First-principles data

formula; space group; system; functional; remark; relative energy vs. the P4/nmm ordering with 100% heteroatomic pairs [meV per atom]
WMoO₆; P4/nmm; P4/nmm configuration, 33% heteroatomic pairs; PBE; doubtful: it includes the strain energy of another functional's geometry; -0.958